compound; case; theory; remark; result
bare W(110); "reaction Hf(NEtMe)4 → Hf(NEtMe)3* + NEtMe* (Hf(NEtMe)4 = tetrakis(ethylmethylamido)hafnium) at a full inhibitor layer of aniline (bound by aniline → C6H6N* + ½ H2; 2.7 per nm²), 1.48 nm² cell, gas at 10 Pa"; transition-state theory on r2SCAN+rVV10; "not checked against measurements; from a constrained structure, not a true saddle; the final products' energy is unknown; the inhibitors move aside, over an unknown barrier; with estimated vibrations"; "log10 of the site-normalised net rate (s⁻¹) at 150 °C, parallel reactions not considered -38.1; log10 of the site-normalised net rate (s⁻¹) at 250 °C, parallel reactions not considered -32.2; log10 of the site-normalised net rate (s⁻¹) at 350 °C, parallel reactions not considered -28.1"
a-HfO2 slab with 6.7 surface OH per nm²; "reaction O-H* + HfCl4 → O-HfCl3* + HCl at a full inhibitor layer of butyltrihydroxysilane (bound by Si(nBu)(OH)3 + OH* → SiC4H11O3* + H2O; 4.2 per nm²), less one molecule per cell,, in-plane cell area 1.19 nm², pressure of the gas 10 Pa"; transition-state theory on r2SCAN+rVV10; "not checked against measurements; from a constrained structure, not a true saddle; one patch of a glass that a learned potential made; the reference layer relaxed to a lower form; the separated products may be too high; with estimated vibrations"; "log10 of the site-normalised net rate (s⁻¹) at 150 °C, parallel reactions not considered -0.3; log10 of the site-normalised net rate (s⁻¹) at 250 °C, parallel reactions not considered 2.1; log10 of the site-normalised net rate (s⁻¹) at 350 °C, parallel reactions not considered 3.2"
SiO2(101) (α-cristobalite, 4.9 Si-H/nm²); reaction Mo(PhEt)2 → Mo(PhEt)* + PhEt (Mo(PhEt)2 = bis(ethylbenzene)molybdenum), in-plane cell area 1.63 nm², pressure of the gas 10 Pa; transition-state theory on optB88-vdW//r2SCAN+rVV10; "r2SCAN+rVV10 missed its lab check on sticking probabilities; a lower path may exist; from a constrained structure, not a true saddle; with estimated vibrations"; "log10 of the site-normalised net rate (s⁻¹) at 150 °C, parallel reactions not considered -20.9; log10 of the site-normalised net rate (s⁻¹) at 250 °C, parallel reactions not considered -17.0; log10 of the site-normalised net rate (s⁻¹) at 350 °C, parallel reactions not considered -14.3; log10 of the site-normalised net rate (s⁻¹) at 450 °C, parallel reactions not considered -12.3"